silicon, gold–tin defect pair (Au_Si–Sn_Si), charge +1, spin 1, about C3v symmetry, nucleus: Si with 4 Si at 2.35 to 2.36 Å, 5.94 Å from the atom with the most spin, mean of 6 alike by PBEsol on HSE06 geometries (remark: the ground state is unsure; the isotropic part lacks core polarization) => isotropic ²⁹Si hyperfine coupling a -7.19 MHz, axial ²⁹Si hyperfine coupling b (A∥ = a + 2b) -2.04 MHz
3C-silicon carbide, substitutional copper impurity at the silicon site (Cu_Si), 3C polytype, charge -1, spin 1, about C3v symmetry, nucleus: Si with 4 C at 1.86 to 1.90 Å, 3.06 Å from the atom with the most spin, mean of 6 alike by r2SCAN on HSE06 geometries (remark: the isotropic part lacks core polarization) => isotropic ²⁹Si hyperfine coupling a 4.85 MHz, axial ²⁹Si hyperfine coupling b (A∥ = a + 2b) -0.56 MHz
β-silicon nitride, silicon–titanium defect pair (Si_N–Ti_Si), charge 0, spin 1/2, on the N site with 3 Si at a mean 1.73 Å, about Cs symmetry, nucleus: Si with 4 N at 1.72 to 1.73 Å, 3.53 Å from the atom with the most spin, mean of 2 alike by r2SCAN on HSE06 geometries (remark: the isotropic part lacks core polarization) => isotropic ²⁹Si hyperfine coupling a -17.0 MHz, axial ²⁹Si hyperfine coupling b (A∥ = a + 2b) -0.72 MHz
θ-aluminum oxide [C2/m, #12], silicon–silicon defect pair (Si_Al–Si_Al), charge -1, spin 1/2, on the Al site with 4 O at a mean 1.77 Å and the Al site with 6 O at a mean 1.93 Å, about Cs symmetry, nucleus: Si with 3 O at 1.62 to 1.66 Å and 1 Si at 2.23 Å, part of the defect, 2.23 Å from the atom with the most spin by PBEsol on HSE06 geometries (remark: this charge is never the stable one; the isotropic part lacks core polarization) => isotropic ²⁹Si hyperfine coupling a -185 MHz, axial ²⁹Si hyperfine coupling b (A∥ = a + 2b) -8.12 MHz